{"compound": "wurtzite AlN", "space_group": "P63mc, #186", "system": "technetium substituting for aluminum, charge +1, spin 1/2, about Cs symmetry", "method": "DD-PBE0 on HSE06 geometries", "total spin population on the Al atoms [electrons]": 0.05, "total spin population on the N atoms [electrons]": 0.16, "total spin population on the Tc atoms [electrons]": 0.80}
{"compound": "pristine (-111) facet of m-ZrO2", "system": "Co atom (bonded to 7 C, and to Zr of the surface) of intact adsorbed CoCp(CO)2, coverage 0.75 per nm²", "method": "r²SCAN ΔSCF on r²SCAN+rVV10 geometries", "remark": "not checked against measurements; less sure, as electrons probably drifted into a level that the hole pulls down; less sure for a transition metal in a compound", "Co 2p3/2 binding energy shift with respect to Co bonded to 7 C in gas-phase CoCp(CO)2 [eV]": -1.34, "final-state (screening) part of the Co 2p3/2 shift (relative to Co bonded to 7 C in gaseous CoCp(CO)2) [eV]": -1.48}